N dangling bond (backed by three Ga) near the interface of SiO2 on the polar faces of GaN, 0.8 Å into the GaN from interface 2, the N face, (000-1), of GaN against SiO2, total charge 0, reaction: N• + H2 → N-H + H by DFT-r2SCAN (remark: one path at one site in one model; not checked against measurements) => transition-state energy, E_TS, with the bare neutral dangling bond and H2 in the gas phase as the energy zero 0.62 eV, ΔE_FS vs. DB⁰ + H2(g) -0.03 eV, reaction energy referenced to isolated reactants, with the products fully separated -0.18 eV
N dangling bond (backed by three Ga) near the interface of Si3N4 on the polar faces of GaN, 0.8 Å into the GaN from interface 2, the N face, (000-1), of GaN against Si3N4, total charge 0, reaction: N• + H2 → N-H + H by DFT-r2SCAN (remark: one path at one site in one model; the released atom ends up bonded, not free; not checked against measurements) => transition-state energy, E_TS, with the bare neutral dangling bond and H2 in the gas phase as the energy zero 0.57 eV, reaction energy referenced to isolated reactants, with the products fully separated -0.16 eV